Simulation summary

Task: estimate the PBEsol result for CdGe$_{3}$S$_{4}$ (R3m) (remark: doubtful: the cell and its end members may not have kept one structure).
Answer: mixing enthalpy with respect to R3m GeS and R3m CdS -3.736 meV/atom